Task: estimate the PBEsol ΔSCF on r2SCAN geometries result for a pair made of substitutional Al on the Ga site and substitutional Hf on the Ga site in monoclinic gallia (charge +1, on the Ga site with 6 O at 1.94 to 2.07 Å, atom: Hf with 6 O at 2.01 to 2.16 Å, part of the defect) (remark: such values missed their lab check, which had only other elements; the frozen core may make Hf's shifts 10 to 20% too large).
Answer: Hf 4f core-level binding energy shift relative to substitutional Hf on the Ga site in charge state +1 0.03 eV

Task: estimate the r2SCAN ΔSCF on HSE06+D3(BJ) geometries result for a Hf atom (bonded to 6 O at 2.07 to 2.21 Å; 2.1 Å from the defect's centre; 5.3 Å into the amorphous HfO2 from the interface) at an O vacancy (charge 0; 5.1 Å into the amorphous HfO2 from the interface) in a stack of amorphous HfO2 on monolayer MoS2 (remark: atoms' shifts narrowly missed their lab check; one small model of the interface; the frozen core made Hf's shifts 21% too large in test molecules).
Answer: Hf 4f CLS vs. the same atom with the defect absent -0.71 eV

Q: What does PBEsol ΔSCF on r2SCAN geometries give for a Hf atom (bonded to 6 O at 2.00 to 2.28 Å; 2.1 Å from the defect's centre; 2.8 Å into the orthorhombic Hf0.5Zr0.5O2 from the electrode's outer plane that the polarization points towards) at an O vacancy (3.9 Å into the orthorhombic Hf0.5Zr0.5O2 from the electrode's outer plane that the polarization points towards) in a stack of TiN(111)/o-Hf0.5Zr0.5O2/TiN(111) heterostructure with extra O at an areal density of 5.6 nm⁻² (remark: atoms' shifts narrowly missed their lab check; one small model of the interface; the oxide has a head-to-head domain wall; without the defect, a final state screened by an electron from the metal, up to 1 eV under the poorly screened one; a final state screened by an electron from the metal, up to 1 eV under the poorly screened one; the frozen core made Hf's shifts 21% too large in test molecules)?
A: The Hf 4f CLS vs. the same atom with the defect absent is -0.56 eV, the initial-state Hf 4f binding energy shift relative to the same atom in the defect-free structure is -0.33 eV and the screening part of the defect-induced Hf 4f core-level shift (same atom, with vs. without the defect) is -0.23 eV.

Q: What does r2SCAN ΔSCF give for a pair made of an O vacancy defect and a H interstitial defect in zircon-type hafnium orthosilicate (charge -1, atom: Hf with 1 H at 1.92 Å and 7 O at 2.15 to 2.53 Å, 1.8 Å from the defect) (remark: such values missed their lab check, which had only other elements; the frozen core may make Hf's shifts 10 to 20% too large)?
A: The Hf 4f core-level shift (CLS) referenced to the ideal bulk crystal is -1.15 eV, the initial-state contribution to the Hf 4f core-level shift relative to the perfect crystal is -0.61 eV and the final-state contribution to the Hf 4f core-level shift relative to the perfect crystal is -0.54 eV.